First-principles data

| Crystal | Space group | Case | Theory | Remark | IP [eV] |
|---|---|---|---|---|---|
| PbCdTe2 | No. 166 | (11-20) slab, 6.5-Å-thick slab | LDA | - | 4.78 |
| CaMoO4 | - | film, in (001) orientation,, approx. thickness 8 Å, Se instead of the outermost O | PBE | - | 5.63 |
| Ge2Si | No. 63 | (001) slab, H-passivated thin film, t = 6.6 Å | PBE | - | 4.60 |
| Ge2Sc2S5 | P-3m1 | sheet, 1 layer | PBE | - | 6.05 |
| GeSb2Se4 | - | 2D form | r2SCAN+rVV10 | doubtful | 4.92 |
| Sc2In3AlN6 | - | film, in (010) orientation,, approximately 10 Å thick, indexed in the unit cell of the ordered structure | PBEsol | - | 4.00 |
| ordered Mg0.25Zn0.75O | No. 8 | (010) slab, 4.9-Å-thick slab | r²SCAN | - | 5.89 |
| WSSe | No. 8 | 2D form, number of layers: 2 | LDA | doubtful | 5.36 |
| CuInSSe | No. 156 | (11-20) slab, 6.0-Å-thick slab | PBE | - | 5.01 |
| CrSBr | Pmmn | sheet, 1 layer | HSE03 | - | 6.88 |
| ZrSiC2 | No. 186 | (10-10) slab, 14.2-Å-thick slab | PBE0@PBE | - | 3.85 |
| quartz-type GeO2 | - | (0001) slab, 9.5-Å-thick slab | PBE | - | 8.22 |
| ordered Hf0.5Zr0.5O2 | No. 7 | (010) slab, 5.3-Å-thick slab | PBEsol | - | 7.10 |
| ZnTe | - | film, in (10-10) orientation,, approx. thickness 7 Å, Se instead of the outermost Te | PBE | - | 5.72 |
| GaAl2Sb3 | Imm2 | (010) surface, 6.5 Å film | r²SCAN | - | 4.97 |
| ordered Mg0.5Zn0.5Se | No. 156 | (11-20) slab, 6.1-Å-thick slab | HSE06@PBE | - | 6.62 |
| Ge2Sn | P-3m1 | (11-20) surface, 4.2 Å film, hydrogen-capped | PBEsol | - | 4.91 |
| BiTeCl | P63mc | sheet, 2 layers | PBE+D3(BJ) | doubtful | 6.85 |
| In2GaSe2S | No. 8 | 2D form, 1-layer slab | PBE+D3(BJ) | - | 6.04 |
| Sc2O3 | No. 160 | (11-20) slab, 10.2-Å-thick slab | HSE06 | - | 6.17 |
| Ga2AlP2As | No. 8 | (010) slab, 7.8-Å-thick slab | PBE0@PBE | - | 6.16 |
| BiSbSeTe2 | No. 160 | 2D form, number of layers: 3 | HSE06 | doubtful | 5.20 |
| HfSe2 | - | 2D form | HSE06 | - | 5.96 |
| ordered Sc0.5In0.5N | No. 123 | (110) slab, 9.1-Å-thick slab | PBE | - | 3.85 |